Calculations on a free-standing (110) film of 4 cation layers cut from polar orthorhombic (Pca21) Hf0.5Zr0.5O2 (polar axis c, Hf and Zr in alternate planes, bare) with r2SCAN+rVV10 (remark: the same calculation in HSE06 missed its lab check; the k-mesh can miss a band edge) yield a bulk-referenced ionization potential (average of the two surfaces) of 6.17 eV.

With HSE06 on r2SCAN+rVV10 geometries, we obtain for a free-standing (100) film of 6 cation layers cut from polar orthorhombic (Pca21) HfO2 (polar axis c, at +3% biaxial strain, bare) (remark: not checked against measurements; it may have no barrier to the lower form; only metastable; the k-mesh can miss a band edge) an IP (average of both sides) of 8.13 eV, a depth of the conduction band minimum below the vacuum level, averaged over both faces of 2.55 eV and a calculated electronic band gap (counting any surface states) of 5.6 eV.

Calculations on a T-phase (P42/nmc) ZrO₂ (112) film with 8 layers of metal ions and vacuum on both sides (indexed on a 3.6 × 3.6 × 5.2 Å cell, with 3 × (O replaced by 2 F) on each face per 37 Å² cell) with r2SCAN+rVV10 (remark: the same calculation in HSE06 missed its lab check; it may have no barrier to the lower form; only metastable; the k-mesh can miss a band edge) yield a bulk-referenced ionization potential (average of the two surfaces) of 9.84 eV.

Calculations on a suspended 4-cation-layer-thick TiO₂ membrane cut parallel to the (001) plane of anatase (I41/amd) (bare) with HSE06 on r2SCAN+rVV10 geometries (remark: not checked against measurements; the k-mesh can miss a band edge) yield an IP (average of both sides) of 7.49 eV, a depth of the conduction band minimum below the vacuum level, averaged over both faces of 3.97 eV and a calculated electronic band gap (counting any surface states) of 3.5 eV.

Calculations on an isolated MgO(210) slab of 16 cation planes built from the B1 (Fm-3m) phase (2×1 cell, with 4 H2O taken up on each face per 39 Å² cell) with one-shot HSE06 on r2SCAN+rVV10 orbitals and geometries (remark: this method missed its lab check; sensitive to the arrangement of H; the k-mesh can miss a band edge) yield a bulk-referenced ionization potential (average of the two surfaces) of 4.91 eV.

Calculations on a free-standing (01-11) film of 6 cation layers cut from hexagonal (P-3m1) La2O3 (indexed on a 3.9 × 3.9 × 6.1 Å cell, 2×1 cell, with 1 NH3 taken up on each face per 55 Å² cell) with one-shot HSE06 on r2SCAN+rVV10 orbitals and geometries (remark: this method missed its lab check; sensitive to the arrangement of H; the k-mesh can miss a band edge) yield a bulk-referenced ionization potential (average of the two surfaces) of 5.89 eV.

Calculations on an unsupported monoclinic θ-Al₂O₃(100) film (C2/m, 4 cation layers) (indexed on a 11.8 × 2.9 × 5.6 Å cell, bare) with one-shot HSE06 on r2SCAN+rVV10 orbitals and geometries (remark: this method missed its lab check; the k-mesh can miss a band edge) yield a bulk-referenced ionization potential (average of the two surfaces) of 7.90 eV.

With r2SCAN+rVV10, we obtain for a free-standing (001) nanosheet of β-Ga₂O₃ (C2/m) containing 6 layers of cations (indexed on a 12.2 × 3.0 × 5.8 Å cell, 2×1 cell, with 2 H2O taken up on each face per 37 Å² cell) (remark: the same calculation in HSE06 missed its lab check; sensitive to the arrangement of H; the k-mesh can miss a band edge) a bulk-referenced ionization potential (average of the two surfaces) of 7.02 eV.